Computed values

RbYbS<sub>2</sub> (space group No. 194) | DFT-r2SCAN (remark: 4f levels left out) | directionally averaged hole effective mass (harmonic mean) 0.663 mₑ | G<sub>VRH</sub> 30.81 GPa | VRH Young's modulus 76.46 GPa | C11 94.09 GPa | C12 30.13 GPa
C<sub>6</sub>H<sub>8</sub>N<sub>2</sub>O<sub>2</sub> (space group No. 14), under biaxial strain of +1.2% in the (001) plane | r2SCAN+D4 | directionally averaged hole effective mass (harmonic mean) 2.953 mₑ
InSe, 2D slab, +1.6% uniaxial strain along the shortest lattice vector, other dimensions fixed | vdW-DF-C09 (remark: doubtful) | directionally averaged hole effective mass (harmonic mean) 3.772 mₑ
Tl<sub>2</sub>O (space group No. 166) | r2SCAN+D3(BJ) (remark: doubtful) | directionally averaged hole effective mass (harmonic mean) 0.450 mₑ
ZnInGaSe<sub>3</sub>Te (space group No. 1), ordering with P1 symmetry, 67% of pairs unlike | EV93 | directionally averaged hole effective mass (harmonic mean) 0.434 mₑ
Ti<sub>3</sub>Pt<sub>2</sub>NiSi<sub>3</sub> (space group No. 156), uniaxially strained by -1% along [11-20] | LAK | directionally averaged hole effective mass (harmonic mean) 1.124 mₑ
CIN (space group Pmmn) | r2SCAN+D3(BJ) (remark: doubtful) | directionally averaged hole effective mass (harmonic mean) 1.182 mₑ
4H-SiC, shear strain of +1.2% between the [1-100] and [0001] directions | GLLB-SC | directionally averaged hole effective mass (harmonic mean) 0.709 mₑ; vs measured: unstrained SiC (4H, P63mc): hole mass 1 m_e (density-of-states)
K<sub>2</sub>PbMo<sub>2</sub>O<sub>8</sub> (space group No. 166) | DFT-r2SCAN | directionally averaged hole effective mass (harmonic mean) 1.012 mₑ
Mg<sub>2</sub>CdZnTe<sub>4</sub> (space group No. 5) | DFT-r2SCAN | directionally averaged hole effective mass (harmonic mean) 0.342 mₑ | energy relative to the ordered P-4m2 structure -3.134 meV/atom
C6H6N4O2 (space group P-1), +2% biaxial strain in the (100) plane, other dimensions held | rVV10 (remark: doubtful) | directionally averaged hole effective mass (harmonic mean) 4.849 mₑ
Pb<sub>2</sub>Zn<sub>2</sub>SeTe<sub>3</sub> (space group No. 115) | DFT-r2SCAN (remark: doubtful: the gap is so narrow that the bands may be inverted) | directionally averaged hole effective mass (harmonic mean) 0.429 mₑ
Cs<sub>2</sub>KHTe<sub>2</sub>O<sub>8</sub> (space group No. 12) | DFT-r2SCAN (remark: doubtful) | directionally averaged hole effective mass (harmonic mean) 7.426 mₑ
KAgO2 (space group Pmmm), -1% biaxial strain in the (001) plane | SCAN | directionally averaged hole effective mass (harmonic mean) 1.676 mₑ | E<sub>strain</sub> 1.810 meV/atom | average in-plane normal stress (+ tensile, − compressive) -1.388 GPa
Mg<sub>2</sub>CdSn<sub>3</sub>O<sub>6</sub> (space group No. 8) | rev-vdW-DF2 | directionally averaged hole effective mass (harmonic mean) 0.813 mₑ
C2H10N2O5 (space group P21212), at 4 GPa | r2SCAN+D3(BJ) (remark: doubtful: two programs disagree under rVV10) | directionally averaged hole effective mass (harmonic mean) 4.451 mₑ
Li<sub>3</sub>NbS<sub>2</sub>Se<sub>2</sub> (space group No. 35) | DFT-r2SCAN (remark: doubtful) | directionally averaged hole effective mass (harmonic mean) 1.876 mₑ
ZrSiC<sub>2</sub> (space group No. 156), under biaxial strain of -0.75% in the (0001) plane | revTPSS (remark: doubtful: the gap is so narrow that the bands may be inverted) | directionally averaged hole effective mass (harmonic mean) 0.249 mₑ
KSrSb (space group No. 129) | DFT-r2SCAN (remark: doubtful) | directionally averaged hole effective mass (harmonic mean) 1.029 mₑ
Ga7N2P5 (space group I-4m2), +1.5% uniaxial strain along [001] | DFT-PBEsol (remark: doubtful: the gap is so narrow that the bands may be inverted) | directionally averaged hole effective mass (harmonic mean) 0.144 mₑ
NaLaAg2Cl6 (space group R3), at 6 GPa | DFT-PBEsol (remark: doubtful: it relaxed to a cell whose proportions differ from the given one's by over 8%) | directionally averaged hole effective mass (harmonic mean) 1.043 mₑ
beta-acetonitrile (C<sub>2</sub>H<sub>3</sub>N) (space group No. 36) | rVV10 (remark: doubtful) | directionally averaged hole effective mass (harmonic mean) 1.755 mₑ
CAtN (space group No. 160), using the CIN cell parameters | HSE06+D3 (remark: doubtful) | directionally averaged hole effective mass (harmonic mean) 1.069 mₑ
SrPtH<sub>4</sub> (space group No. 71) | DFT (LDA) | directionally averaged hole effective mass (harmonic mean) 0.397 mₑ | G<sub>VRH</sub> 23.03 GPa | VRH Young's modulus 59.95 GPa | ν<sub>H</sub> 0.302 | polycrystalline P-wave velocity 3.408 km s⁻¹